{"formula": "gaseous Ru(chd)(CO)3", "case": "name: tricarbonyl(1,3-cyclohexadiene)ruthenium", "xc": "binary-encounter-Bethe (BEB) theory on Hartree-Fock orbitals with an ωB97M-V threshold", "remark": "not checked against measurements; Hartree-Fock's electronic state may differ from DFT's", "total electron-impact ionization cross section at 70 eV [Å²]": 25.4, "total electron-impact ionization cross section at 100 eV [Å²]": 25.4, "total electron-impact ionization cross section at 200 eV [Å²]": 21.0, "total electron-impact ionization cross section at 500 eV [Å²]": 12.7, "total electron-impact ionization cross section at 1000 eV [Å²]": 7.83}